Simulation summary

DFT-r2SCAN run on Sc8NSe4S3 in R-3m, #166 finished: Sc 3d orbital occupancy per atom = 1.8, Sc 3d-band center vs. EF (occupied states) = -3.10 eV, N 2p orbital occupancy per atom = 4.3, N 2p-band center vs. EF (occupied states) = -4.48 eV, Se 4p orbital occupancy per atom = 4.8, Se 4p-band center vs. EF (occupied states) = -4.65 eV
DFT-r2SCAN run on RhLiH3 in Pm-3m, #221 finished: Rh 4d orbital occupancy per atom = 8.5, Rh 4d-band center vs. EF (occupied states) = -2.80 eV, H 1s orbital occupancy per atom = 1.2, H 1s-band center vs. EF (occupied states) = -5.78 eV
r2SCAN+rVV10 run on C30H24N10O2 in P-1 finished: N 2p orbital occupancy per atom = 3.4, barycentre of the filled part of the N 2p band referenced to the valence band edge Ev = -4.91 eV
DFT-r2SCAN run on Sn2In2SrBa in P6_3/mmc, #194 finished: Sn 5s orbital occupancy per atom = 1.4, Sn 5s-band center vs. EF (occupied states) = -7.50 eV, Sn 5p orbital occupancy per atom = 3.3, Sn 5p-band center vs. EF (occupied states) = -2.24 eV
DFT-r2SCAN run on HoHS in P-6m2, #187 finished: Ho 5d orbital occupancy per atom = 2.0, H 1s orbital occupancy per atom = 1.1, barycentre of the filled part of the H 1s band referenced to the valence band edge Ev = -3.24 eV, S 3p orbital occupancy per atom = 4.6, barycentre of the filled part of the S 3p band referenced to the valence band edge Ev = -2.72 eV
r2SCAN+rVV10 run on C10H10Br2Cu2N2 in P-1, #2 finished: C 2p orbital occupancy per atom = 2.6, barycentre of the filled part of the C 2p band referenced to the valence band edge Ev = -6.09 eV, Br 4p orbital occupancy per atom = 5.6, barycentre of the filled part of the Br 4p band referenced to the valence band edge Ev = -3.21 eV
DFT-r2SCAN run on Co4Ni3 in Immm finished: Co 3d orbital occupancy per atom = 7.7, Co 3d-band center vs. EF (occupied states) = -2.99 eV, Ni 3d orbital occupancy per atom = 8.8, Ni 3d-band center vs. EF (occupied states) = -2.43 eV
DFT-r2SCAN run on CrMoY2C3 in Cm, #8 finished: Y 4d orbital occupancy per atom = 2.0, Mo 4d orbital occupancy per atom = 5.0, Mo 4d-band center vs. EF (occupied states) = -3.43 eV, Cr 3d orbital occupancy per atom = 5.0, Cr 3d-band center vs. EF (occupied states) = -2.56 eV, C 2p orbital occupancy per atom = 3.2
DFT-r2SCAN run on Ta5Mn in C2/m finished: Ta 5d orbital occupancy per atom = 4.0, Ta 5d-band center vs. EF (occupied states) = -1.98 eV, Mn 3d orbital occupancy per atom = 5.9, Mn 3d-band center vs. EF (occupied states) = -1.54 eV
r2SCAN+rVV10 run on Mg2K2SeS2 in C2/m, #12 finished: K 3p orbital occupancy per atom = 6.0, barycentre of the filled part of the K 3p band referenced to the valence band edge Ev = -13.83 eV, Se 4p orbital occupancy per atom = 5.5, barycentre of the filled part of the Se 4p band referenced to the valence band edge Ev = -1.49 eV, S 3p orbital occupancy per atom = 5.4, barycentre of the filled part of the S 3p band referenced to the valence band edge Ev = -2.46 eV
DFT-r2SCAN run on In4AuPdEu2 in Amm2, #38 finished: Au 5d orbital occupancy per atom = 9.5, Au 5d-band center vs. EF (occupied states) = -5.10 eV, In 5s orbital occupancy per atom = 1.1, In 5s-band center vs. EF (occupied states) = -5.75 eV, In 5p orbital occupancy per atom = 2.1, In 5p-band center vs. EF (occupied states) = -2.70 eV
DFT-r2SCAN run on Sn2PtLa2 in C2/m, #12 finished: La 5d orbital occupancy per atom = 2.1, La 5d-band center vs. EF (occupied states) = -2.22 eV, La 4f orbital occupancy per atom = 0.2, La 4f-band center vs. EF (occupied states) = -1.71 eV, Pt 5d orbital occupancy per atom = 9.0, Pt 5d-band center vs. EF (occupied states) = -3.38 eV
r2SCAN+U run on AgMgCrCl6 in P-31c finished: Ag 4d orbital occupancy per atom = 9.9, barycentre of the filled part of the Ag 4d band referenced to the valence band edge Ev = -1.47 eV, Cr 3d orbital occupancy per atom = 4.4, barycentre of the filled part of the Cr 3d band referenced to the valence band edge Ev = -2.59 eV, Cl 3p orbital occupancy per atom = 5.6, barycentre of the filled part of the Cl 3p band referenced to the valence band edge Ev = -2.57 eV
DFT-r2SCAN run on Zn9Ag2Sr3 in Immm, #71 finished: Ag 4d orbital occupancy per atom = 9.9, Ag 4d-band center vs. EF (occupied states) = -5.05 eV, Zn 3d orbital occupancy per atom = 10, Zn 3d-band center vs. EF (occupied states) = -7.41 eV
r2SCAN+rVV10 run on AuCs5I4 in I4/m, #87 finished: Cs 5p orbital occupancy per atom = 6.0, barycentre of the filled part of the Cs 5p band referenced to the valence band edge Ev = -7.35 eV, Au 5d orbital occupancy per atom = 10, barycentre of the filled part of the Au 5d band referenced to the valence band edge Ev = -0.97 eV, I 5p orbital occupancy per atom = 5.8, barycentre of the filled part of the I 5p band referenced to the valence band edge Ev = -0.87 eV
DFT-r2SCAN run on La2Ni4RhSb3 in P-4m2 finished: La 5d orbital occupancy per atom = 2.3, La 5d-band center vs. EF (occupied states) = -2.62 eV, La 4f orbital occupancy per atom = 0.2, La 4f-band center vs. EF (occupied states) = -1.81 eV, Ni 3d orbital occupancy per atom = 8.9, Ni 3d-band center vs. EF (occupied states) = -1.80 eV